First-principles data

## substitutional nitrogen impurity (N_O) in amorphous InGaZnO4, at an O site originally bonded to Ga at 1.93 Å, Zn at 1.95 Å, Ga at 1.97 Å
r²SCAN results
remark: a learned potential made the glass; not checked against measurements, and a related check on crystals missed; a single hole may be bound too weakly; one site in one model; includes a lasting rearrangement of the glass
E_CBM - E(+1/0): 0.90 eV
E(+1/0) - E_VBM: 0.64 eV

## F on O's site in amorphous In-Ga oxide (In:Ga = 2:1), at an O site originally bonded to Ga at 1.92 Å, Ga at 1.93 Å, In at 2.12 Å, In at 2.17 Å
r²SCAN results
remark: a learned potential made the glass; not checked against measurements; one site in one model
E_CBM - E(+1/-1): -1.79 eV

## F_O in amorphous In-Ga-Zn-O (In:Ga:Zn = 1:1:4), at an O position whose bonds measured 1.85 and 1.85 Å to Ga and 1.92 Å to Zn before the defect was introduced
r²SCAN results
remark: a learned potential made the glass; not checked against measurements; one site in one model; the ion has left its site, so it's more like an interstitial near a neutral vacancy; includes a lasting rearrangement of the glass
E_CBM - E(+1/-1): -0.74 eV

## interstitial O in a non-crystalline In-Ga-Zn mixed oxide (In:Ga:Zn = 2:3:1 by moles of metal), at a site where it rests at charge 0 as a peroxide ion, with O bonded to Ga at 1.94 Å, In at 2.25 Å, Ga at 2.29 Å, and O bonded to In at 2.21 Å, In at 2.35 Å
HSE06 results
remark: a learned potential made the glass; not checked against measurements, and a related check on crystals missed; a single hole may be bound too weakly; one site in one model; a lower form of another sort isn't counted
E_CBM - E(0/-1): 0.48 eV
E_CBM - E(-1/-2): 1.62 eV
E(0/-1) - E_VBM: 2.02 eV
E(-1/-2) - E_VBM: 0.88 eV

## self-trapped holes (a peroxide at charge +2) in amorphous In-Zn oxide (In:Zn = 1:3), on atoms within a few Å of an O site at the top of the valence band, originally bonded to Zn at 1.98 Å, Zn at 1.98 Å, In at 2.07 Å, Zn at 2.14 Å
r²SCAN results
remark: a learned potential made the glass; not checked against measurements, and a related check on crystals missed; a single hole may be bound too weakly; one site in one model; the holes would rather be in the valence band
E_CBM - E(+2/+1): 1.10 eV
E_CBM - E(+1/0): 1.11 eV
E(+2/+1) - E_VBM: -0.09 eV
E(+1/0) - E_VBM: -0.10 eV

## an O vacancy in amorphous In-Ga oxide (In:Ga = 3:1), 180-atom sample no. 5
r²SCAN results
remark: a learned potential made the glass; not checked against measurements; the RPA puts such levels lower in energy; corrected for the glass's own relaxation; the neutral vacancy may ionise in a larger cell
trap depth below EC of the (+2/0) level, with the energetically preferred site taken for each charge: -0.74 eV

## O at an interstitial site in amorphous Ga-Zn oxide (Ga:Zn = 2:1 at. ratio), at a site where it rests at charge 0 as a peroxide ion, with O bonded to Ga at 1.92 Å, Zn at 1.96 Å, and O bonded to Ga at 1.87 Å
r²SCAN results
remark: a learned potential made the glass; not checked against measurements, and a related check on crystals missed; a single hole may be bound too weakly; one site in one model; a lower form of another sort isn't counted; the holes would rather be in the valence band
E_CBM - E(0/-1): 1.60 eV
E_CBM - E(-1/-2): 1.63 eV
E(0/-1) - E_VBM: -0.06 eV
E(-1/-2) - E_VBM: -0.08 eV

## N_O in amorphous In-Ga-Zn-O (In:Ga:Zn = 2:1:2), at an O position whose bonds measured 1.82 and 1.85 Å to Ga and 1.98 Å to Zn before the defect was introduced
r²SCAN results
remark: a learned potential made the glass; not checked against measurements, and a related check on crystals missed; a single hole may be bound too weakly; one site in one model
E_CBM - E(+1/0): 0.72 eV
E_CBM - E(0/-1): 0.27 eV
E(+1/0) - E_VBM: 0.44 eV
E(0/-1) - E_VBM: 0.89 eV